PBEsol + non-self-consistent spin-orbit coupling on rescaled r²SCAN geometries predicts that a free-standing 0.72 nm thick (100) film of Ta2Si (I4/mcm, No. 140) (conduction along [001] at 300 K, 7 layers of atoms, each face ending in silicon) (remark: not checked against measurements) has a ballistic conductance divided by width (G_b/W) of 5.98 G₀/nm, a ballistic electrical conductance divided by cross-section area of 0.647 ×10¹⁵ S/m², a ballistic conductance per unit area normalised by its bulk value of 2.00 and a σ/σ_bulk (same constant τ) of 2.10.